Calculated properties

CsRb3P2Br10 in Pmm2 by r2SCAN+D3(BJ) → harmonic average of the effective mass of holes over crystal directions 1.685 mₑ
Rb<sub>2</sub>TeBr<sub>2</sub>Cl<sub>2</sub>I<sub>2</sub> in C2/m, #12 by GLLB-SC → harmonic average of the effective mass of holes over crystal directions 1.406 mₑ
MnAg<sub>2</sub>TeO<sub>6</sub> in R3, #146 by LAK (remark: doubtful) → harmonic average of the effective mass of holes over crystal directions 2.103 mₑ
LaLi<sub>2</sub>RbCl<sub>6</sub> in R-3, #148 by hybrid DFT (HSE06) (remark: doubtful) → harmonic average of the effective mass of holes over crystal directions 1.593 mₑ